At the DSH level, a gallium substitutional on germanium (Ga_Ge) in Ge1 O6 Si2 (space group C2/c) (1-in-4 replacement) shows a calculated largest eigenvalue gap in the neighborhood of the Fermi level of 6.071 eV, a net spin magnetic moment per cell of 1 μB and a largest local magnetic moment (spin contribution) of 0.439 μB.